ZnS in F-43m, no. 216, Na_Zn at the ISF on the (111) plane, net charge -1 e | r2SCAN | Bader charge of Na at the site nearest the fault plane 0.83 e | nearest-neighbour distance of Na at the site closest to the fault plane 2.563 Å | Bader charge of Na far from the fault 0.83 e | Na nearest-neighbour distance far from the fault plane 2.556 Å
Mo2N in I41/amd, no. 141, sodium replacing molybdenum (Na_Mo) | r2SCAN | Bader charge on Na 0.78 e | Na magnetic moment 0 μ_B | defect relaxation volume 3.8 Å³ | minimum Na-N distance 2.20 Å